First-principles data

With PBE, we obtain for the (11-20) surface of ordered CdS₀.₆Se₀.₄ (R3m, #160) (8.4 Å film) a theoretical band gap of 1.6 eV.

With PET-OMAD-S (machine-learned potential), we obtain for the (010) surface of IrPtSi₂ (Pmc2₁, #26) (6.1 Å film) a surface energy of 2.1 J/m2.

With PBEsol, we obtain for the (001) surface of orthorhombic NiGe (Pnma, #62) (5.7 Å film) a work function of 4.4 eV.

With rSCAN, we obtain for the Al(C) defect in K₂CaC₂O₆ (R-3m, #166) (12.5% Al) (remark: doubtful: the moment doesn't fit the electron count, so bands are partly filled on this k-mesh) a net spin moment of the cell of 0.877 μB and a largest spin moment on one atom of 0.148 μB.

With r2SCAN, we obtain for AlInGa₂Sb₄ (Cm, #8) (remark: doubtful: it includes the strain energy of another functional's geometry) an energy of mixing from InGaSb2 and AlGaSb2 in the Cm structure of 2.076 meV/atom.

Calculations on a sheet of Nb2O5 with HSE06 yield an ionization potential of 10.5 eV.

With LDA, we obtain for Si5C2Ge3 (Cm) a density of states within about 0.4 eV of the Fermi level of 0.092 states/eV per atom.

Calculations on the (11-20) surface of CdZnTe2 (R3m) (9.0 Å film) with PBE+D3(BJ) yield an ionization potential of 5.2 eV.